Task: estimate the r²SCAN ΔSCF result for the V_{P}–V_{In} pair in zinc blende InP (charge 0, atom: P with 4 In at 2.52 to 2.61 Å, 4.2 Å from the defect) (remark: such values missed their lab check, which had only other elements; one k-point can split like atoms by about 0.3 eV).
Answer: ΔBE(P 2p) vs. defect-free bulk 0.32 eV, initial-state P 2p binding-energy shift with respect to the pristine crystal 0.36 eV and core-hole screening component of the phosphorus 2p XPS chemical shift vs. the defect-free crystal -0.04 eV